First-principles data

When a vacancy on the P site near the interface of Al2O3 and In-terminated InP (001) (1.9 Å into the InP from interface 2, the lower cation-terminated (001) face of InP against Al2O3, at a site bonded to 4 In) is calculated with HSE06 (remark: one site in one model; the defect moves or rebonds away from this site; includes a wider rearrangement of the stack; this method missed its lab check; includes rebonding), the mass-weighted distortion ΔQ (+3/+1) is 18.7 amu^½ Å.